Computed values

RPBE ΔSCF on r²SCAN+rVV10 geometries gives a surface Rh atom (bonded to 9 Rh, and to C of the adsorbate; 0.1 Å above the adsorbate-free surface's top heavy atom; one of 4 alike) beside intact adsorbed hexafluorobutadiene on bare (111)-oriented rhodium surface (adsorbate coverage of 1.01 per nm²) (remark: its lab check passed, but had no case like this) a core-level Rh 3d5/2 binding energy (from the Fermi level, calibrated to one measured line) of 307.15 eV and a core-level Rh 3d5/2 binding-energy shift (relative to the substrate's own line) of -0.07 eV.